DFT results

Formula	Space group	Case	Functional	Remark	Result
amorphous In-Ga-Zn oxide (In:Ga:Zn = 10:1:1)	-	O atom (bonded to 3 In and 1 Ga; 3.08 Å from the defect) at an O vacancy with one H 2.5 Å away (charge -1; as H on metal; the missing O was bonded to 2 In and 1 Ga; the metals nearest to the vacant site are In at 1.4 Å, Ga at 1.6 Å, In at 2.2 Å, In at 3.2 Å and In at 3.5 Å)	DFT-r2SCAN	such values missed their lab check; a learned potential made the glass; metals trap two of the electrons, and in HSE06 such forms are almost never as stable as charge +1	¹⁷O quadrupole coupling C_Q (eQV_zz/h) -3.68 MHz; quadrupolar asymmetry 0.45
polar orthorhombic (Pca21) Hf0.5Zr0.5O2 with La on 12.5% of the cation sites and Mo on 6.25% of the cation sites	-	stress-free, one quasi-random Hf13Zr13La4Mo2O64 cell	r2SCAN+rVV10	-	unit-cell volume per cation site 35.18 Å3; ⟨δ_polar⟩ of the anions from fluorite sites 0.247 angstrom
HfO2(-111) (monoclinic, hydroxylated, 2.3 terminal OH + 2.3 bridging OH + 2.3 H2O per nm²)	-	O atom (in C5H7O2; bonded to C, and to Hf of the surface) of reacted acetylacetone (enol) (split into C5H7O2 (on Hf) and H (on O)), coverage 0.76 per nm²	r2SCAN on r2SCAN+rVV10 geometries	other products may be lower	ground-state Bader charge of O -1.27 e; Bader charge on O in the core-hole state, including the charge of the hole -0.76 e; Bader electrons gained by the adsorbate upon core-hole creation (overestimates the charge transfer) 0.17
clean Si0.5Ge0.5(100)-p(2×2) with buckled dimers	-	surface Ge atom (bonded to Si and Ge, and to F and N of the adsorbate; 0.4 Å below the adsorbate-free surface's top heavy atom) beside reacted NF3 (split into FN (on Ge and Si), F (on Si) and F (on Ge)), coverage 0.82 per nm²	HSE06 ΔSCF on r2SCAN+rVV10 geometries	one random arrangement of the alloy; a 3p hole stands in for the 3d one; other products may be lower	Ge 3d5/2 binding energy (referenced to the vacuum level of the adsorbate-free surface, calibrated to one measured line) 35.30 eV; Ge 3d5/2 core-level shift with respect to the substrate line 1.36 eV
aqueous [Pt(NH2OH)2(H2O)2]²⁺	-	square planar, singlet, ligand bound by 2 amine N, protonated at O on N ×2; ligand, in any protonation state: hydroxylamine	B3LYP-D4/C-PCM with no outer waters	-	maximum harmonic frequency ω_max 3767 cm-1
polar orthorhombic (Pca21) Hf0.5Zr0.5O2 with Sc on 6.25% of the cation sites and P on 6.25% of the cation sites	-	stress-free, one quasi-random Hf14Zr14Sc2P2O64 cell, single domain, axis 1 the long one and 3 along the polarization as counted from fluorite	r2SCAN+rVV10	linear only in small strains	frozen-ion elastic constant C33 427 GPa
gas-phase dissociation PMe2(NiPr2) → PMe(NiPr2) + CH3	-	-	r2SCAN-D4//ωB97X-D3(BJ)	not checked against measurements	energy required to break the bond at T = 0 K 2.71 eV
a-InGaZnO (In:Ga:Zn = 2:1:2)	-	Ga atom (bonded to 4 O at 1.80 to 1.89 Å) (the highest in coupling of 3 such), defect-free, quenched sample 6	HSE06 on r2SCAN geometries	such values missed their lab check; a learned potential made the glass	⁷¹Ga quadrupole coupling constant (C_Q) 18.6 MHz
Si(100)-(2×1):F with one F per dimer Si atom	-	one impact of a neutral 25 eV Ne atom, incident along the normal, aimed at a point 0.1 Å from the highest Si atom, on a line that passes 0.59 Å from F 1.5 Å above the top and 0.10 Å from Si at the top, slab at 0 K, at the moment of the greatest force on the projectile	RPBE on r2SCAN geometries	not checked against measurements; one trajectory, not a mean	potential energy relative to the slab at rest and the projectile at infinity 10.70 eV
a-InGaZnO (In:Ga:Zn = 5:1:3)	-	Zn atom (bonded to 4 O at 1.98 to 2.07 Å), defect-free, quenched sample 5	DFT-r2SCAN	such values missed their lab check; a learned potential made the glass; the sign means little, as η is near 1	⁶⁷Zn quadrupole coupling C_Q (eQV_zz/h) 17.8 MHz; quadrupolar asymmetry 0.95
isolated Cr atom adsorbed at the B-type ledge of Pd(111) (triangular microfacet geometry)	-	-	transition-state theory on RPBE with PBEsol's prefactor	the same calculation in r2SCAN+rVV10 missed its lab check on barriers; the adatom is metastable, as it's lower once it enters or rearranges the surface; the slab's magnetism may be an artefact	jump rate per path over the step edge to the lower terrace at 25 °C 300 s⁻¹; jump rate per path over the step edge to the lower terrace at 100 °C 30000 s⁻¹; jump rate per path over the step edge to the lower terrace at 250 °C 5.6e+06 s⁻¹; jump rate per path over the step edge to the lower terrace at 400 °C 1e+08 s⁻¹
S_As near the Al2O3/As-terminated In0.5Ga0.5As(001) interface	-	4.0 Å into the In0.5Ga0.5As from interface 1, the upper As-terminated (001) face of In0.5Ga0.5As against Al2O3	DFT-HSE06	one site in one model; shallow levels aren't counted	q (E_VBM ≤ EF ≤ E_CBM, In0.5Ga0.5As) 1 e
clean Ta(110)	-	ordered monolayer of the carboxylic acid C12H22O2 (R-COOH → RCOO* + ½ H2, R = undec-10-enyl), 3.72 molecules per nm², 2 per cell	BEEF-vdW on rev-vdW-DF2 geometries	not checked against measurements; a carboxylate has bent over, and binds through its carbon too	per-molecule reaction energy ΔEr (from the uncoated surface and gaseous reactant, ΔEr < 0 favorable) -3.59 eV
clean (110) surface of InP	-	reaction Bi(CH3)3(g) → Bi(CH3)2* + CH3* (dissociative adsorption; Bi(CH3)2 goes to the P atom and CH3 to the In atom) at two bonded surface atoms (bare In and bare P), 1.47 nm² cell	r2SCAN+rVV10	-	d(Bi–P) of the new bond in the product 2.64 angstrom; d(C–In) of the new bond in the product 2.17 angstrom
cubic CZr	Fm-3m	iridium diffusion via vacancies, on C's site, paired with a vacancy of C	PBEsol on r2SCAN geometries	not checked against measurements; activation energies built on it missed their lab check	barrier to long-range 3D migration 2.56 eV; maximum saddle-point energy of the dopant-moving jumps, with the lowest dopant–vacancy pair as zero 1.05 eV
a-InGaZnO (In:Ga:Zn = 4:1:1)	-	O atom (neighbours Zn at 1.99 Å (which has 4 O), In at 2.14 Å (5 O), In at 2.23 Å (6 O), In at 2.34 Å (6 O)), defect-free, quenched sample 6	DFT-r2SCAN	not checked against measurements; a learned potential made the glass	initial-state O 1s core-level shift (CLS) from the mean O binding energy in the defect-free film 0.22 eV